Computed values

| compound | symmetry | theory | result |
|---|---|---|---|
| Zn2Te3O8 | C2/c | r²SCAN | stiffness matrix element C46 6.1 GPa |
| AsSe₂ | #12 | r²SCAN+rVV10 | stiffness matrix element C11 95.1 GPa; stiffness matrix element C12 31.6 GPa; stiffness matrix element C13 20.7 GPa; stiffness matrix element C22 86.4 GPa; stiffness matrix element C23 10.3 GPa; stiffness matrix element C33 25.7 GPa |
| Cr₂Zr₂Si₂C | #12 | r²SCAN | stiffness matrix element C11 285 GPa; stiffness matrix element C12 106 GPa; stiffness matrix element C13 76.6 GPa; stiffness matrix element C22 233 GPa; stiffness matrix element C23 125 GPa; stiffness matrix element C33 281 GPa |
| SnP₁₅ | #2 | r²SCAN+rVV10 | stiffness matrix element C24 4.1 GPa; stiffness matrix element C25 -4.7 GPa; stiffness matrix element C26 33.7 GPa; stiffness matrix element C34 -2.6 GPa; stiffness matrix element C35 5.0 GPa; stiffness matrix element C36 0.5 GPa |
| Sn₅La₈Sb | #82 | r²SCAN | stiffness matrix element C11 96.1 GPa; stiffness matrix element C12 27.8 GPa; stiffness matrix element C13 26.9 GPa; stiffness matrix element C33 94.7 GPa; stiffness matrix element C44 22.8 GPa; stiffness matrix element C66 23.6 GPa |
| C7H5CuN6S | P21/c | r²SCAN+rVV10 | stiffness matrix element C11 51.8 GPa; stiffness matrix element C12 28.1 GPa; stiffness matrix element C13 20.3 GPa; stiffness matrix element C22 51.4 GPa; stiffness matrix element C23 20.0 GPa; stiffness matrix element C33 18.7 GPa |
| Sn₂RhTi₆ | #189 | r²SCAN | stiffness matrix element C11 202 GPa; stiffness matrix element C12 110 GPa; stiffness matrix element C13 90.8 GPa; stiffness matrix element C33 173 GPa; stiffness matrix element C44 82.1 GPa |
| rock-salt dysprosium monobismuthide | - | r²SCAN+rVV10 | stiffness matrix element C11 154 GPa; stiffness matrix element C12 16.4 GPa; stiffness matrix element C44 25.9 GPa |
| Ga₃SnB₄O₁₂ | #155 | r²SCAN | stiffness matrix element C11 381 GPa; stiffness matrix element C12 185 GPa; stiffness matrix element C13 104 GPa; stiffness matrix element C33 239 GPa; stiffness matrix element C44 57.8 GPa; stiffness matrix element C14 12.7 GPa |
| Ba2PdSi3 | Fmmm | r²SCAN | stiffness matrix element C44 28.1 GPa; stiffness matrix element C55 41.6 GPa; stiffness matrix element C66 27.0 GPa |
| Ti₄Fe₂Ba₂O₁₃ | #12 | r²SCAN+U | stiffness matrix element C44 81.4 GPa; stiffness matrix element C55 53.4 GPa; stiffness matrix element C66 82.5 GPa; stiffness matrix element C15 1.8 GPa; stiffness matrix element C25 6.8 GPa; stiffness matrix element C35 10.2 GPa |
| HfB₄H₁₆ | #215 | r²SCAN+rVV10 | stiffness matrix element C11 17.9 GPa; stiffness matrix element C12 3.4 GPa; stiffness matrix element C44 4.2 GPa |
| C12H10N4O2 | P21/c | r²SCAN+rVV10 | stiffness matrix element C11 19.7 GPa; stiffness matrix element C12 15.2 GPa; stiffness matrix element C13 7.1 GPa; stiffness matrix element C22 40.4 GPa; stiffness matrix element C23 7.2 GPa; stiffness matrix element C33 41.3 GPa |
| Fe₄CaB₄ | #86 | r²SCAN | stiffness matrix element C11 286 GPa; stiffness matrix element C12 102 GPa; stiffness matrix element C13 46.6 GPa; stiffness matrix element C33 469 GPa; stiffness matrix element C44 120 GPa; stiffness matrix element C66 126 GPa |
| MoCu₂Se₄ | #121 | r²SCAN+rVV10 | stiffness matrix element C11 100 GPa; stiffness matrix element C12 15.1 GPa; stiffness matrix element C13 12.8 GPa; stiffness matrix element C33 30.6 GPa; stiffness matrix element C44 12.4 GPa; stiffness matrix element C66 23.5 GPa |
| Sr2Ga7Sn | P-4m2 | r²SCAN | stiffness matrix element C11 66.7 GPa; stiffness matrix element C12 62.2 GPa; stiffness matrix element C13 31.1 GPa; stiffness matrix element C33 110 GPa; stiffness matrix element C44 41.8 GPa; stiffness matrix element C66 25.3 GPa |